Computed values

compound, symmetry, system, functional, remark, result
SrLa5F17, P1, -, r2SCAN, signs depend on the cell's orientation, piezoelectric stress coefficient (e21) -0.03 C/m²; piezoelectric stress coefficient (e22) 0.02 C/m²; piezoelectric stress coefficient (e23) 0.09 C/m²; piezoelectric stress coefficient (e24) -0.33 C/m²; piezoelectric stress coefficient (e25) -0.02 C/m²; piezoelectric stress coefficient (e26) 0.01 C/m²
Ta2S, "Pbcm, no. 57", "tantalum 4f core state, reference: tantalum, in space group 229", r2SCAN, -, binding energy from the Fermi level 22.82 eV; binding energy shift 1.22 eV; initial state part of the shift 1.16 eV; screening part of the shift 0.06 eV
bismuth indate (BiInO3), "Pnma, no. 62", electron carriers, r2SCAN + SOC, -, Seebeck coefficient at 600 K (doping 1e+18 per cm³) -661 μV/K; Seebeck coefficient at 600 K (doping 1e+19 per cm³) -464 μV/K; Seebeck coefficient at 600 K (doping 1e+20 per cm³) -274 μV/K; Seebeck coefficient at 600 K (doping 1e+21 per cm³) -116 μV/K
KSb2, C2/m, at 300 K, r2SCAN+rVV10, -, frequency below which heat is carried in 100 nm grains (50%) 40 cm-1; frequency below which heat is carried in 100 nm grains (90%) 94 cm-1